Computed values

Formula, Symmetry, System, Method, Remark, Result
Ti5Pt3, Cmmm, "Co replacing Pt (next to 4 Pt and 8 Ti), 1 in 12", r²SCAN, -, N(E) within ~0.4 eV of E_F 1.151 states/eV per atom
CaAuF4, I4/mcm, "neutral F monovacancy, 24-atom cell", GGA-PBEsol, "doubtful: the average over energy may be far from the value at the Fermi level itself, and can even change the other way", N(E) within ~0.4 eV of E_F 0.337 states/eV per atom
MgScPt4Si2, Amm2, "neutral Pt monovacancy (site 2 of 2), 24-atom cell", r²SCAN, -, N(E) within ~0.4 eV of E_F 0.335 states/eV per atom
CrPt6Sb, P4/mmm, "neutral Cr monovacancy, 32-atom cell", r²SCAN, -, N(E) within ~0.4 eV of E_F 0.815 states/eV per atom; degree of spin polarisation around E_F 35.55 %; total magnetization of the cell 11.42 μ_B; max. atomic spin moment m_s 3.341 μ_B
Sr2Rh4Ga3Sn, P-4m2, "neutral Sn-on-Rh antisite (site 1 of 3), 30-atom cell", BLYP, -, N(E) within ~0.4 eV of E_F 0.513 states/eV per atom
Zr3NbCo8, R3m, -, r2SCAN-L, -, N(E) within ~0.4 eV of E_F 1.312 states/eV per atom
Ta2TiC3, Pmmm, "neutral antisite Ti on the Ta sublattice (site 2 of 3), 48-atom cell", r²SCAN, -, N(E) within ~0.4 eV of E_F 0.296 states/eV per atom
rock-salt ScSe, Fm-3m, "Rh replacing Sc, 1 in 16", HSE, -, N(E) within ~0.4 eV of E_F 0.437 states/eV per atom
TaRu2Fe, Fm-3m, "neutral Ru monovacancy, 32-atom cell", GGA-PBEsol, doubtful: two programs disagree under PBEsol, N(E) within ~0.4 eV of E_F 0.739 states/eV per atom
NbW2S5Te, Cm, "As replacing S (site 2 of 5), 6.67% As", LDA, -, N(E) within ~0.4 eV of E_F 0.468 states/eV per atom
Ti3Se2, I4/mmm, "Te replacing Se, 1 in 10", r²SCAN, -, N(E) within ~0.4 eV of E_F 0.572 states/eV per atom
Sc4Ge2N, I4/mmm, -, HSE03, -, N(E) within ~0.4 eV of E_F 0.598 states/eV per atom
Ti2Ag, I4/mmm, "Rh replacing Ag, 1 in 9", optPBE-vdW, -, N(E) within ~0.4 eV of E_F 0.786 states/eV per atom
La4Pd2Sn5, C2/m, -, HSE, -, N(E) within ~0.4 eV of E_F 0.384 states/eV per atom
SrCa3Ag2Pd2, P-4m2, -, GGA-PBEsol, -, N(E) within ~0.4 eV of E_F 0.469 states/eV per atom
Y5Ru2Au, Fmmm, "neutral interstitial Ar, 32-atom cell", AM05, -, N(E) within ~0.4 eV of E_F 0.790 states/eV per atom
Ba4Rh2Ag, I-42d, "In substituting for Ag, 1 in 4", r²SCAN, -, N(E) within ~0.4 eV of E_F 0.485 states/eV per atom
HfZrMoN3, P63mc, "neutral antisite Zr on the Mo sublattice, 48-atom cell", vdW-DF3-opt2, -, N(E) within ~0.4 eV of E_F 0.414 states/eV per atom
YFe2GeP, I4mm, -, GGA-PBEsol, -, N(E) within ~0.4 eV of E_F 0.683 states/eV per atom
In2GaAs2Sb, P-3m1, "Si replacing Ga, 1 in 4", r2SCAN+rVV10, -, N(E) within ~0.4 eV of E_F 0.427 states/eV per atom
Nb2WGe2, P4/mbm, -, rev-vdW-DF2, -, N(E) within ~0.4 eV of E_F 0.614 states/eV per atom
UIr2Ge2, I4/mmm, "Pt replacing Ir, 1 in 10", LDA, not the ground state, N(E) within ~0.4 eV of E_F 1.599 states/eV per atom; degree of spin polarisation around E_F 63.33 %; total magnetization of the cell 10.75 μ_B; max. atomic spin moment m_s 1.898 μ_B
HfZr3Sb2P2, P3m1, -, LDA, -, N(E) within ~0.4 eV of E_F 0.312 states/eV per atom
V5B2C, I4/mcm, "Ti replacing vanadium (8-fold site), 10% Ti", r2SCAN+D3(BJ), -, N(E) within ~0.4 eV of E_F 0.517 states/eV per atom